Computed values

## ordered Mg0.2Cd0.4Hg0.4Se in I-4m2, #119
r²SCAN results
formation energy per atom: -0.70 eV per atom

## sodium silver gold telluride (Na2AgAuTe2) in P-6m2, #187
N12 results
formation energy per atom: -0.43 eV per atom

## Ca4MgTe2S3 in Imm2, #44
LDA results
formation energy per atom: -1.85 eV per atom

## CuGa2AsS2 in I-4m2, #119
r²SCAN results
formation energy per atom: -0.60 eV per atom

## potassium sodium lithium antimonide (KNaLiSb) in R3m, #160
r²SCAN results
formation energy per atom: -0.59 eV per atom

## ScZrCu2Ga2 in P-6m2
HSE06 results
formation energy per atom: -0.51 eV per atom

## MgZn2S2Te in Imm2, #44
PBEsol+D3 results
remark: doubtful: it includes the strain energy of another functional's geometry
formation energy per atom: -0.78 eV per atom

## intermetallic RuCu5 in Cmmm, #65
r2SCAN+rVV10 results
formation energy per atom: 0.20 eV per atom

## VSn2S2Se4 in P3m1, #156
PBEsol results
remark: doubtful: it includes the strain energy of another functional's geometry
formation energy per atom: -0.40 eV per atom

## gallium antimonide (Ga2Sb) in P6_3/mmc, #194
SevenNet-l3i5 (machine-learned potential) results
formation energy per atom: 0.06 eV per atom

## molybdenum tungsten nitride (Mo2WN6) in C222, #21
PBEsol results
formation energy per atom: -0.10 eV per atom

## MgSn2S3 in P-3m1
PBEsol results
formation energy per atom: -0.74 eV per atom

## chalcopyrite AgAlS2
r²SCAN results
formation energy per atom: -0.92 eV per atom

## strontium platinum gallium silicide (SrPtGa2Si) in I4mm, #107
PET-OMAD-S (machine-learned potential) results
formation energy per atom: -0.71 eV per atom

## GaAlBi2 in I-42d
PBEsol results
formation energy per atom: 0.08 eV per atom

## beryllium cadmium zinc telluride (BeCd2Zn2Te5) in Imm2, #44
PET-MAD-S 1.6 (machine-learned potential) results
formation energy per atom: -0.54 eV per atom